First-principles data

r2SCAN-L predicts that PdGeSe4 (space group P2/m) (+2% biaxial strain in the (100) plane) has a calculated electronic band gap of 0.0 eV.